First-principles data

## IrRuTi2O8 (Cmm2), -3% strain along the [010] axis, no transverse cell relaxation
SevenNet-0 (machine-learned potential) results
E(ε) − E(0): 13.20 meV per atom
uniaxial stress (+ tensile, − compressive): -13.32 GPa

## SnCuO3 (R32)
SevenNet-l3i5 (machine-learned potential) results
remark: without LO-TO splitting
highest Γ-point phonon frequency: 573 1/cm

## Ga2NAs (P3m1)
PBEsol results
D(E) averaged from about 0.2 eV below to about 0.2 eV above EF: 0.141 states/eV per atom

## trigonal Te (P3121), +2% biaxial strain parallel to (0001)
PBE+D4 results
E(ε) − E(0): 3.097 meV per atom
mean in-plane stress (negative in compression): 0.741 GPa